Calculated properties

When the Mo_Ni defect in hexagonal Ni3In (1 of 18 replaced) is calculated with PBEsol, the substitution energy is 0.74 eV.

We ran MACE-MPA-0 (machine-learned potential) on the neutral Al_Ga defect (site 5 of 6) in InGa6AlP8 (space group P1) (32 atoms per supercell, pure elements as reference) and found that its formation energy is -0.06 eV.

We ran r2SCAN+SOC on the neutral Va_Cu defect in CaYCu2Ge2 (space group P-3m1) (24 atoms per supercell, pure elements as reference) (remark: doubtful: it includes the strain energy of another functional's geometry) and found that its formation energy is 0.97 eV.

We ran r²SCAN on the (0001) facet of Nb4Rh (space group R-3m) (slab thickness = 13.8 Å) and found that its calculated band gap is 0.00 eV.

When CaNi5Al7 (space group Imm2) is calculated with PBEsol, the density of states within about 0.4 eV of the Fermi level is 0.482 states/eV per atom.

We ran HSE06 on In3Ga3PAs5 (space group R3) and found that its lattice constant a is 7.144 Å, its lattice constant c is 20.48 Å, its density is 5.279 g/cm³, its mean distance to the nearest neighbour is 2.495 Å and its mean distance from In to its 4 nearest neighbours is 2.590 Å.

When the neutral Va_Al defect (site 1 of 2) in GaAl3N4 (space group I-42m) (calculated in a cell of 40 atoms) is calculated with optB86b-vdW, the net spin moment of the cell is 3 μB and the largest spin moment on one atom is 0.423 μB.

When the neutral S_Te defect (site 1 of 6) in Cd5Zn2STe6 (space group P1) (28 atoms per supercell, pure elements as reference) is calculated with r²SCAN, the formation energy is -0.46 eV.